Simulation summary

| Compound | Symmetry | Case | Functional | Remark | Result |
|---|---|---|---|---|---|
| Ta4N5 | I4/m | F migration by the interstitial mechanism, on the way F takes a site of N and pushes that atom out, in the slowest direction, within the (001) plane | r2SCAN+rVV10 + harmonic transition-state theory on rescaled r2SCAN geometries and vibrations | not checked against measurements; the barrier for three-dimensional diffusion is at rougher settings; one hop wasn't confirmed by a DFT saddle, so a barrier may be higher; most of the impurity would be trapped at vacancies, so a measured diffusivity would be lower | log10 of the diffusion coefficient in m²/s at 100 °C -56.7; log10 of the diffusion coefficient in m²/s at 400 °C -34.6; log10 of the diffusion coefficient in m²/s at 800 °C -24.2; effective activation energy of diffusivity, −kB d(ln D)/d(1/T), at 400 °C 3.69 eV; log₁₀ of the diffusivity prefactor in m²/s at 400 °C -7.0 |
| (111)-oriented polar orthorhombic Hf0.5Zr0.5O2 (space group Pca2_1) between short-circuited (0001)-oriented ruthenium electrodes | - | 6 cation planes thick, ordered alloy, hcp Ru strained to fit the film, abrupt single-domain model, polarization counted from cubic fluorite, with Zr in place of all the outermost cations at its top interface, at the top electrode | PBEsol on r2SCAN+rVV10 geometries | the same calculation in r2SCAN+rVV10 missed its lab check; includes any change in the interface's bonding | change in the interfacial barrier EC − EF on ferroelectric switching (P away from minus toward the electrode) -0.25 eV |
| H-terminated diamond(100)-(2×1), one H per dimer atom, after adsorption of 4.0 HCl per nm² | - | cell area 1.01 nm² | r2SCAN+rVV10 | a rebuilt layer, which a real surface needn't reach | number of severed backbonds in the slab cell 1 |
| Si0.5Ge0.5(100)(2×1) surface with one chlorine atom bonded to each end of every dimer | - | O atom (bonded to Ru; one of 2 alike) of intact adsorbed RuO4, coverage 0.82 × 10¹⁴ cm⁻² | r2SCAN ΔSCF on r2SCAN+rVV10 geometries | not checked against measurements; one random arrangement of the alloy; at best metastable, as a reacted form is lower; a bond of the surface opens | O 1s CLS in the initial-state approximation, relative to O bonded to Ru in isolated RuO4 molecules -0.13 eV |